Simulation summary

## gas-phase dissociative electron attachment e⁻ + tBuCl → tBu⁻ + Cl, parent molecule: tert-butyl chloride
r²SCAN-D4//ωB97X-D3(BJ) results
remark: not checked against measurements
0 K thermochemical threshold energy: 3.61 eV

## reaction SnCl(OH)$_3$(g) + e⁻ → SnCl(OH)$_2$⁻(g) + OH(g)
CCSD(T)//ωB97X-D3(BJ) results
remark: not checked against measurements
0 K thermochemical threshold energy: 0.32 eV

## dissociative electron attachment to gas-phase HfCl$_2$Br$_2$ yielding HfCl$_2$Br⁻ + Br
CCSD(T)//ωB97X-D3(BJ) results
remark: not checked against measurements
0 K thermochemical threshold energy: 3.04 eV

## the gas-phase dissociative electron attachment e⁻ + MoO2Cl(NMe2) → MoO2(NMe2)⁻ + Cl
ωB97M-V//ωB97X-D3(BJ) results
remark: not checked against measurements; far from the other functionals
0 K thermochemical threshold energy: 2.63 eV

## dissociation of an isolated PdF$_3$ molecule into PdF$_2$ and F⁻ upon capture of a free electron
PBE0-D3(BJ)//ωB97X-D3(BJ) results
remark: not checked against measurements; a ground state's spin is unsure
0 K thermochemical threshold energy: -1.37 eV

## SiCl$_3$⁺ + GaCl$_2$ + 2e⁻ fragmentation channel of gas-phase Ga(SiCl$_3$)Cl$_2$ under electron impact
PBE0-D3(BJ)//ωB97X-D3(BJ) results
remark: not checked against measurements
0 K thermochemical threshold energy: 10.71 eV

## dissociative electron attachment to gas-phase PFCl$_2$ yielding PCl$_2$⁻ + F
PBE0-D3(BJ)//ωB97X-D3(BJ) results
remark: not checked against measurements
0 K thermochemical threshold energy: 3.35 eV

## the gas-phase dissociative ionization e⁻ + GaMe2(CH2Ph) → GaMe(CH2Ph)⁺ + CH3 + 2 e⁻
PBE0-D3(BJ)//ωB97X-D3(BJ) results
remark: not checked against measurements
0 K thermochemical threshold energy: 8.86 eV

## the gas-phase dissociative ionization e⁻ + MoO2Cl → MoOCl + O⁺ + 2 e⁻
B2GP-PLYP-D3(BJ)//ωB97X-D3(BJ) results
remark: not checked against measurements
0 K thermochemical threshold energy: 20.13 eV

## the gas-phase dissociative ionization e⁻ + InFCl → InF + Cl⁺ + 2 e⁻
B2GP-PLYP-D3(BJ)//ωB97X-D3(BJ) results
remark: not checked against measurements
0 K thermochemical threshold energy: 14.52 eV

## gas-phase dissociative electron attachment e⁻ + Si(OMe)2(OtBu) → Si(OMe)2 + OtBu⁻
r²SCAN-D4//ωB97X-D3(BJ) results
remark: not checked against measurements
0 K thermochemical threshold energy: 1.28 eV

## gas-phase dissociative ionization e⁻ + InEt2Cl → InEtCl + C2H5⁺ + 2 e⁻
r²SCAN-D4//ωB97X-D3(BJ) results
remark: not checked against measurements
0 K thermochemical threshold energy: 10.35 eV

## the gas-phase dissociative ionization e⁻ + InMe2(OH2) → InMe(OH2) + CH3⁺ + 2 e⁻
B2GP-PLYP-D3(BJ)//ωB97X-D3(BJ) results
remark: not checked against measurements
0 K thermochemical threshold energy: 10.82 eV

## gas-phase dissociative ionization e⁻ + BH3(SMe2) → BH3⁺ + Me2S + 2 e⁻
CCSD(T)//ωB97X-D3(BJ) results
remark: not checked against measurements
0 K thermochemical threshold energy: 13.02 eV

## SiH$_3$⁺ + VCl$_3$ + 2e⁻ fragmentation channel of gas-phase V(SiH$_3$)Cl$_3$ under electron impact
r²SCAN-D4//ωB97X-D3(BJ) results
remark: not checked against measurements
0 K thermochemical threshold energy: 9.84 eV

## NH$_2$⁻ + TaF$_4$ fragmentation channel in DEA to gaseous TaF$_4$(NH$_2$)
ωB97M-V//ωB97X-D3(BJ) results
remark: not checked against measurements
0 K thermochemical threshold energy: 3.54 eV

## the gas-phase ion-pair formation e⁻ + AlCl2(SMe) → AlCl(SMe)⁺ + Cl⁻ + e⁻
CCSD(T)//ωB97X-D3(BJ) results
remark: not checked against measurements
0 K thermochemical threshold energy: 8.74 eV

## gas-phase dissociative electron attachment e⁻ + Ta(SiMe3)Cl4 → TaCl4 + SiMe3⁻
PBE0-D3(BJ)//ωB97X-D3(BJ) results
remark: not checked against measurements
0 K thermochemical threshold energy: 1.35 eV

## electron-induced heterolytic cleavage WF$_2$Cl$_3$ → WFCl$_3$⁺ + F⁻ in the gas phase
B2GP-PLYP-D3(BJ)//ωB97X-D3(BJ) results
remark: not checked against measurements
0 K thermochemical threshold energy: 9.34 eV

## gas-phase dissociative electron attachment e⁻ + YMeCl2 → YCl2⁻ + CH3
CCSD(T)//ωB97X-D3(BJ) results
remark: not checked against measurements
0 K thermochemical threshold energy: 1.25 eV

## the gas-phase dissociative ionization e⁻ + Te(SiH3)2 → Te(SiH3) + SiH3⁺ + 2 e⁻
CCSD(T)//ωB97X-D3(BJ) results
remark: not checked against measurements
0 K thermochemical threshold energy: 10.74 eV

## the gas-phase dissociative ionization e⁻ + RhCp → Rh⁺ + Cp + 2 e⁻
B2GP-PLYP-D3(BJ)//ωB97X-D3(BJ) results
remark: not checked against measurements; an atom's spin-orbit lowering may be too small
0 K thermochemical threshold energy: 10.63 eV

## gas-phase EI fragmentation W(NH$_2$) + e⁻ → [NH$_2$]⁺ + W + 2e⁻
r²SCAN-D4//ωB97X-D3(BJ) results
remark: not checked against measurements; includes a large, rough spin-orbit shift; a ground state's spin is unsure
0 K thermochemical threshold energy: 14.39 eV

## gas-phase electron-impact dissociative ionization e + TaI$_3$ → TaI$_2$⁺ + I + 2e
PBE0-D3(BJ)//ωB97X-D3(BJ) results
remark: not checked against measurements; includes a large, rough spin-orbit shift; a ground state's spin is unsure
0 K thermochemical threshold energy: 10.72 eV

## ion-pair production in the gas phase (e + IrCl2Br → IrCl2⁺ + Br⁻ + e)
r²SCAN-D4//ωB97X-D3(BJ) results
remark: not checked against measurements
0 K thermochemical threshold energy: 8.68 eV

## the gas-phase dissociative electron attachment e⁻ + SnH2(AsH3) → SnH(AsH3) + H⁻
PBE0-D3(BJ)//ωB97X-D3(BJ) results
remark: not checked against measurements
0 K thermochemical threshold energy: 1.99 eV

## the gas-phase dissociative electron attachment e⁻ + SnMeBr3 → SnMeBr2 + Br⁻
B2GP-PLYP-D3(BJ)//ωB97X-D3(BJ) results
remark: not checked against measurements
0 K thermochemical threshold energy: -0.05 eV

## gas-phase dissociative ionization e⁻ + BH2(NHtBu) → BH(NHtBu) + H⁺ + 2 e⁻
PBE0-D3(BJ)//ωB97X-D3(BJ) results
remark: not checked against measurements
0 K thermochemical threshold energy: 17.93 eV

## gas-phase dissociative electron attachment e⁻ + SnCl4(PMe3) → SnCl3(PMe3) + Cl⁻
B2GP-PLYP-D3(BJ)//ωB97X-D3(BJ) results
remark: not checked against measurements
0 K thermochemical threshold energy: -0.19 eV

## the gas-phase dissociative ionization e⁻ + InHMe2 → InMe2⁺ + H + 2 e⁻
CCSD(T)//ωB97X-D3(BJ) results
remark: not checked against measurements
0 K thermochemical threshold energy: 8.87 eV

## the gas-phase dissociative ionization e⁻ + CuCl2 → CuCl + Cl⁺ + 2 e⁻
ωB97M-V//ωB97X-D3(BJ) results
remark: not checked against measurements; the double hybrid and the other functionals disagree
0 K thermochemical threshold energy: 15.52 eV

## gas-phase FeI$_2$⁺ production via e⁻ + FeI$_2$(CO) → FeI$_2$⁺ + CO + 2e⁻
PBE0-D3(BJ)//ωB97X-D3(BJ) results
remark: not checked against measurements; a ground state's spin is unsure
0 K thermochemical threshold energy: 9.78 eV